Within PET-MAD-S 1.6 (machine-learned potential), HfTiC (P4/nmm, No. 129) is found to have a C44 of 129.6 GPa, a Hill-averaged Poisson ratio of 0.230, a polycrystalline longitudinal sound velocity of 5.759 km/s, a transverse sound velocity vt of the polycrystalline aggregate of 3.409 km/s and an elastic-constant Debye temperature TD of 478.7 K. Within SevenNet-l3i5 (machine-learned potential), TaTiC (R3m, No. 160) is found to have a C44 of 56.91 GPa, a Hill-averaged Poisson ratio of 0.329, a polycrystalline longitudinal sound velocity of 5.054 km/s, a transverse sound velocity vt of the polycrystalline aggregate of 2.550 km/s and an elastic-constant Debye temperature TD of 356.0 K. HfPd8 (I4/mmm, No. 139) was studied in PET-OMat-S (machine-learned potential), where its C44 equals 81.56 GPa, its Hill-averaged Poisson ratio equals 0.345, its polycrystalline longitudinal sound velocity equals 4.428 km/s, its transverse sound velocity vt of the polycrystalline aggregate equals 2.155 km/s and its elastic-constant Debye temperature TD equals 288.0 K. LaCoPb (P4/nmm, No. 129) was studied in MACE-MPA-0 (machine-learned potential), where its C44 equals 10.41 GPa and its Hill-averaged Poisson ratio equals 0.325. Ti2RuNi2Al5 (P4/mmm, No. 123) was studied in PET-OMat-S (machine-learned potential), where its C44 equals 111.5 GPa, its Hill-averaged Poisson ratio equals 0.261, its polycrystalline longitudinal sound velocity equals 6.721 km/s, its transverse sound velocity vt of the polycrystalline aggregate equals 3.824 km/s and its elastic-constant Debye temperature TD equals 524.0 K. MoRh4 (I4/mmm, No. 139) was studied in PET-MAD-S 1.6 (machine-learned potential), where its C44 equals 143.3 GPa, its Hill-averaged Poisson ratio equals 0.273, its polycrystalline longitudinal sound velocity equals 5.783 km/s, its transverse sound velocity vt of the polycrystalline aggregate equals 3.230 km/s and its elastic-constant Debye temperature TD equals 443.5 K. Within SevenNet-l3i5 (machine-learned potential), PdNiSi (P4/nmm, No. 129) is found to have a C44 of 36.04 GPa, a Hill-averaged Poisson ratio of 0.397, a polycrystalline longitudinal sound velocity of 5.621 km/s, a transverse sound velocity vt of the polycrystalline aggregate of 2.327 km/s and an elastic-constant Debye temperature TD of 334.2 K. Within PET-OMat-S (machine-learned potential), In7NAs6 (R3m, No. 160) is found to have a C44 of 22.52 GPa, a Hill-averaged Poisson ratio of 0.299, an empirically estimated Vickers hardness of 3.642 GPa, a polycrystalline longitudinal sound velocity of 3.932 km/s, a transverse sound velocity vt of the polycrystalline aggregate of 2.106 km/s and an elastic-constant Debye temperature TD of 231.6 K.